compound	space group	system	theory	remark	surface energy [J/m2]
Ga3AlAs4	P3m1	(11-20) surface, 10.0 Å film	SevenNet-0 (machine-learned potential)	-	0.50
Sc3Zn4Si2 (10-10) surface	P-62m, No. 189	t_film = 22.2 Å	PET-OMat-S (machine-learned potential)	-	1.49
Sr2RuGa3	P63/mmc	(10-10) surface, 14.9 Å film	r2SCAN+rVV10	-	0.86
Cs4RhO4 (100) surface	I4/m, No. 87	t_film = 12.9 Å	hybrid DFT (HSE06)	not the ground state	0.29